amorphous InGaZnO4 of low density (5.24 g/cm³), O atom (bonded to 1 In and 2 Ga at 1.82 to 2.24 Å), defect-free, quenched sample 6 | r2SCAN with semicore states (remark: such values missed their lab check; a learned potential made the glass) | oxygen-17 quadrupolar coupling C_Q: 5.06 MHz